First-principles data

Compound & Functional & Remark & EF − Ev at the interface [eV] \\
\hline
monolayer Bi2Se3 on ZrSiTe & r²SCAN+rVV10 with HSE06 band edges & this method failed a lab check: a barrier's change between two contacts, against spectra & 1.304 \\